First-principles data

According to r2SCAN, IrLa₄Ru [Cmmm] has an ε_2^inter(0.5 eV) of 18, an ε_2^inter(0.75 eV) of 31, an ε_2^inter(1 eV) of 31, an ε_2^inter(1.25 eV) of 35, an ε_2^inter(1.5 eV) of 35 and an ε_2^inter(2 eV) of 17.

According to r2SCAN, B₂NaPt₆Sr [P6/mmm] has an ε_2^inter(3 eV) of 10 and an ε_2^inter(5 eV) of 5.3.

At the r2SCAN level, BaCu₂Si₃ [Cmcm] shows an ε_2^inter(3 eV) of 15 and an ε_2^inter(5 eV) of 7.0.

At the r2SCAN level, MgTlY [P6̄2m] shows an ε_2^inter(0.5 eV) of 21, an ε_2^inter(0.75 eV) of 26, an ε_2^inter(1 eV) of 40, an ε_2^inter(1.25 eV) of 39, an ε_2^inter(1.5 eV) of 33 and an ε_2^inter(2 eV) of 28.

At the r2SCAN level, Pt₃Rh₃Zn₂ [Pmmm] shows an ε_2^inter(0.5 eV) of 109, an ε_2^inter(0.75 eV) of 66, an ε_2^inter(1 eV) of 60, an ε_2^inter(1.25 eV) of 55, an ε_2^inter(1.5 eV) of 44 and an ε_2^inter(2 eV) of 21.

According to r2SCAN, CuZr₂ [I4/mmm] has an ε_2^inter(3 eV) of 12 and an ε_2^inter(5 eV) of 10.

According to r2SCAN, CaMg₅Sn₆ [Immm] has an ε_2^inter(0.5 eV) of 87, an ε_2^inter(0.75 eV) of 35, an ε_2^inter(1 eV) of 22, an ε_2^inter(1.25 eV) of 12, an ε_2^inter(1.5 eV) of 9.0 and an ε_2^inter(2 eV) of 15.

At the r2SCAN level, HfSeSi [P4/nmm] shows an ε_2^inter(0.5 eV) of 63, an ε_2^inter(0.75 eV) of 18, an ε_2^inter(1 eV) of 7.7, an ε_2^inter(1.25 eV) of 5.3, an ε_2^inter(1.5 eV) of 6.0 and an ε_2^inter(2 eV) of 7.0.

At the r2SCAN level, Au₂GaSr₂ [C2/c] shows an ε_2^inter(3 eV) of 4.6 and an ε_2^inter(5 eV) of 4.9.

According to r2SCAN, AlInLaY [P4mm] has an ε_2^inter(0.5 eV) of 12, an ε_2^inter(0.75 eV) of 24, an ε_2^inter(1 eV) of 39, an ε_2^inter(1.25 eV) of 42, an ε_2^inter(1.5 eV) of 37 and an ε_2^inter(2 eV) of 26.

At the r2SCAN level, InGa3Al [C2/m] shows an ε_2^inter(0.5 eV) of 184, an ε_2^inter(0.75 eV) of 117, an ε_2^inter(1 eV) of 96, an ε_2^inter(1.25 eV) of 82, an ε_2^inter(1.5 eV) of 61 and an ε_2^inter(2 eV) of 32.

According to r2SCAN, NbTa₂Ti₅ [Fmm2] has an ε_2^inter(0.5 eV) of 90, an ε_2^inter(0.75 eV) of 69, an ε_2^inter(1 eV) of 48, an ε_2^inter(1.25 eV) of 30, an ε_2^inter(1.5 eV) of 23 and an ε_2^inter(2 eV) of 18.